When AlSnIrO<sub>6</sub> (P-31c) is calculated with r2SCAN, the computed smallest valence-to-conduction band separation at the same k-point is 0.24 eV and the computed E<sub>g</sub> (with SOC) is 0.00 eV.

When Sn<sub>4</sub>As<sub>3</sub>Se (Cmmm) is calculated with r2SCAN+rVV10, the enthalpy of formation is -0.2 eV atom⁻¹.